Calculated properties

1. Mg5In2Ga (I4/mmm), (100) surface, 4.5 Å film: DFT (PBEsol) E_surf 0.7 J/m^2
2. rhombohedral holmium oxide fluoride: r2SCAN meta-GGA atomic volume 13 Å3/atom